Simulation summary

With PBEsol on HSE06 geometries, we obtain for O in an interstitial position adjacent to substitutional Se in diamond cubic silicon (charge +1, spin 1/2, about Cs symmetry, nucleus: Si with 1 O at 1.60 Å, 2 Si at 2.32 Å and 1 Se at 2.44 Å, 4.09 Å from the atom with the most spin) (remark: probably depends on the cell's size) a net spin on the atom (in its Voronoi cell) of 0.057 electrons.
Calculations on N in an interstitial position adjacent to Ti on the Si site in 4H-silicon carbide in P6₃mc (4H polytype, charge 0, spin 1/2, on the quasi-cubic site of Si, about Cs symmetry, nucleus: Ti with 1 N at 1.92 Å and 4 C at 2.01 to 2.06 Å, part of the defect, 1.92 Å from the atom with the most spin) with DD-PBE0 on HSE06 geometries yield a net spin on the atom (in its Voronoi cell) of -0.007 electrons.
With HSE06, we obtain for substitutional Si adjacent to substitutional N in diamond-cubic germanium in Fd3̄m (at the measured lattice, charge 0, spin 1/2, about Cs symmetry, nucleus: Ge with 4 Ge at 2.45 Å, 6.17 Å from the atom with the most spin, mean of 2 alike) a net spin on the atom (in its Voronoi cell) of 0.020 electrons, a net s spin on the atom (in its PAW sphere) of 0.003 electrons and a net p spin on the atom (in its PAW sphere) of 0.009 electrons.
Calculations on Sn on the Ga site adjacent to Li on the Ga site in β-gallia in C2/m (charge +1, spin 1, on the Ga site with 4 O at a mean 1.84 Å and the Ga site with 6 O at a mean 2.00 Å, about Cs symmetry, nucleus: Ga with 4 O at 1.81 to 1.89 Å, 1.89 Å from the atom with the most spin, mean of 2 alike) with DD-PBE0 on HSE06 geometries yield a net spin on the atom (in its Voronoi cell) of -0.006 electrons.
With DD-PBE0 on HSE06 geometries, we obtain for Si on the In site adjacent to Mo on the In site in bixbyite indium sesquioxide (charge +2, spin 1, on the In site with 6 O at a mean 2.19 Å and the In site with 6 O at a mean 2.19 Å, about C1 symmetry, nucleus: Mo with 6 O at 1.92 to 2.27 Å, part of the defect and with the most spin) a net spin on the atom (in its Voronoi cell) of 1.605 electrons.
With HSE06, we obtain for Sn on Hf's site in HfSiO4 in I41/amd (charge +1, spin 1/2, about C1 symmetry, nucleus: Si with 4 O at 1.61 to 1.66 Å, 2.94 Å from the atom with the most spin) a net spin on the atom (in its Voronoi cell) of -0.004 electrons, a net s spin on the atom (in its PAW sphere) of -0.001 electrons and a net p spin on the atom (in its PAW sphere) of -0.003 electrons.
With r2SCAN on HSE06 geometries, we obtain for H in an interstitial position adjacent to W on the Hf site in HfZrO₄ (HZO) in Pc (polar orthorhombic phase, Hf and Zr in alternate (001) planes, charge -2, spin 1/2, about C1 symmetry, nucleus: Zr with 7 O at 2.03 to 2.35 Å, 3.76 Å from the atom with the most spin) a net spin on the atom (in its Voronoi cell) of 0.006 electrons.
With HSE06, we obtain for Na on the In site in zinc-blende indium(III) phosphide (charge -1, spin 1/2, about C3v symmetry, nucleus: In with 4 P at 2.55 to 2.57 Å, 2.56 Å from the atom with the most spin, mean of 3 alike) a net spin on the atom (in its Voronoi cell) of -0.005 electrons, a net s spin on the atom (in its PAW sphere) of -0.005 electrons, a net p spin on the atom (in its PAW sphere) of -0.012 electrons and a net d spin on the atom (in its PAW sphere) of 0.009 electrons.
With PBEsol on HSE06 geometries, we obtain for Nb on the Hf site adjacent to Ca on the Hf site in monoclinic hafnium dioxide in P2₁/c (charge -2, spin 1/2, about C1 symmetry, nucleus: Nb with 7 O at 1.95 to 2.27 Å, part of the defect and with the most spin) a net spin on the atom (in its Voronoi cell) of 0.662 electrons.
With DD-PBE0 on HSE06 geometries, we obtain for F on O's site next to La on Zr's site in ZrSiO4 in I41/amd (charge +1, spin 1/2, about C1 symmetry, nucleus: Si with 4 O at 1.61 to 1.66 Å, 2.87 Å from the atom with the most spin) (remark: the defect's images may have set the spin's place) a net spin on the atom (in its Voronoi cell) of -0.004 electrons.
Calculations on Zr on the Y site adjacent to F on the O site in cubic yttrium(III) oxide in Ia3̄ (charge +1, spin 1/2, on the Y site with 6 O at a mean 2.28 Å, about C1 symmetry, nucleus: F with 3 Y at 2.29 to 2.42 Å, part of the defect, 2.81 Å from the atom with the most spin) with PBEsol on HSE06 geometries yield a net spin on the atom (in its Voronoi cell) of 0.024 electrons.
Calculations on Cu in an interstitial position adjacent to La on the Al site in alpha-aluminium oxide in R3̄c (charge +3, spin 1, about C1 symmetry, nucleus: O with 1 Cu at 1.92 Å and 4 Al at 1.93 to 2.14 Å, 1.92 Å from the atom with the most spin) with r2SCAN on HSE06 geometries yield a net spin on the atom (in its Voronoi cell) of 0.154 electrons.
Calculations on Ge on Zr's site next to Si on Zr's site in monoclinic ZrO2 in P21/c (charge -1, spin 1/2, about C1 symmetry, nucleus: Si with 4 O at 1.65 to 1.71 Å, part of the defect, 3.95 Å from the atom with the most spin) with DD-PBE0 on HSE06 geometries (remark: this charge is never the stable one) yield a net spin on the atom (in its Voronoi cell) of 0.002 electrons.
With r2SCAN on HSE06 geometries, we obtain for Co on the Si site in zinc-blende SiGe in F4̄3m (an ordered alloy, charge 0, spin 1/2, about C3v symmetry, nucleus: Si with 4 Ge at 2.39 to 2.41 Å, 3.97 Å from the atom with the most spin, mean of 3 alike) (remark: may be spin-contaminated) a net spin on the atom (in its Voronoi cell) of 0.017 electrons.
With HSE06, we obtain for P on the N site adjacent to Be on the Ga site in wurtzite gallium(III) nitride (charge 0, spin 1/2, about Cs symmetry, nucleus: P with 3 Ga at 2.24 to 2.25 Å and 1 Be at 2.25 Å, part of the defect and with the most spin) a net spin on the atom (in its Voronoi cell) of 0.479 electrons, a net s spin on the atom (in its PAW sphere) of 0.018 electrons and a net p spin on the atom (in its PAW sphere) of 0.303 electrons.
With DD-PBE0 on HSE06 geometries, we obtain for Ga on Al's site next to Zr on Al's site in wurtzite AlN in P63mc (charge 0, spin 1/2, about Cs symmetry, nucleus: Al with 4 N at 1.85 to 1.90 Å, 3.21 Å from the atom with the most spin, mean of 2 alike) a net spin on the atom (in its Voronoi cell) of 0.007 electrons.
With r2SCAN on HSE06 geometries, we obtain for substitutional Os in cubic diamond (carbon) (charge -1, spin 1/2, about C3v symmetry, nucleus: C with 3 C at 1.49 to 1.52 Å and 1 Os at 1.85 Å, 1.85 Å from the atom with the most spin, mean of 3 alike) a net spin on the atom (in its Voronoi cell) of 0.030 electrons.
With r2SCAN on HSE06 geometries, we obtain for N on the As site adjacent to a Ga-on-As antisite defect in zinc-blende gallium(III) arsenide in F4̄3m (charge +1, spin 1/2, about C1 symmetry, nucleus: Ga with 1 N at 2.03 Å, 1 Ga at 2.46 Å and 2 As at 2.54 to 2.58 Å, 2.46 Å from the atom with the most spin) a net spin on the atom (in its Voronoi cell) of 0.039 electrons.
Calculations on Ir on the Si site in α-quartz silicon dioxide in P3₂21 (charge -2, spin 1/2, about C1 symmetry, nucleus: Ir with 4 O at 1.98 to 2.05 Å, part of the defect and with the most spin) with HSE06 yield a net spin on the atom (in its Voronoi cell) of 0.801 electrons, a net s spin on the atom (in its PAW sphere) of 0.055 electrons, a net p spin on the atom (in its PAW sphere) of 0.009 electrons and a net d spin on the atom (in its PAW sphere) of 0.735 electrons.
With HSE06, we obtain for the O vacancy adjacent to Al on the La site in hexagonal lanthanum(III) oxide (charge -1, spin 1/2, on the O site with 4 La at a mean 2.39 Å, about Cs symmetry, nucleus: La with 7 O at 2.37 to 2.81 Å, 3.91 Å from the atom with the most spin) a net spin on the atom (in its Voronoi cell) of 0.038 electrons, a net p spin on the atom (in its PAW sphere) of 0.001 electrons, a net d spin on the atom (in its PAW sphere) of 0.015 electrons and a net f spin on the atom (in its PAW sphere) of 0.005 electrons.
With r2SCAN on HSE06 geometries, we obtain for the Mg vacancy adjacent to N on the O site in MgO (magnesia) in Fm3̄m (charge -1, spin 1, about C2v symmetry, nucleus: O with 6 Mg at 2.09 to 2.11 Å, 3.01 Å from the atom with the most spin, mean of 2 alike) a net spin on the atom (in its Voronoi cell) of -0.004 electrons.
Calculations on Re on Ti's site in tetragonal SrTiO3 in I4/mcm (charge 0, spin 3/2, about C4h symmetry, nucleus: Re with 6 O at 1.99 Å, part of the defect and with the most spin) with r2SCAN on HSE06 geometries (remark: some of the distortion may be the host's own) yield a net spin on the atom (in its Voronoi cell) of 1.758 electrons.
Calculations on Y on the Sn site in tetragonal rutile stannic oxide (charge +1, spin 1, about C2v symmetry, nucleus: Sn with 6 O at 2.00 to 2.16 Å, 2.16 Å from the atom with the most spin, mean of 2 alike) with r2SCAN on HSE06 geometries yield a net spin on the atom (in its Voronoi cell) of -0.007 electrons.
Calculations on Co on the Si site in Si₂N₂O (disilicon dinitride oxide) in Cmc2₁ (charge +1, spin 3, about C1 symmetry, nucleus: Si with 1 O at 1.63 Å and 3 N at 1.71 Å, 3.18 Å from the atom with the most spin) with DD-PBE0 on HSE06 geometries yield a net spin on the atom (in its Voronoi cell) of 0.010 electrons.
With HSE06, we obtain for Cr on the Ga site in cubic gallium(III) phosphide (charge -2, spin 5/2, about Td symmetry, nucleus: P with 4 Ga at 2.35 to 2.36 Å, 9.74 Å from the atom with the most spin, mean of 12 alike) a net spin on the atom (in its Voronoi cell) of 0.002 electrons.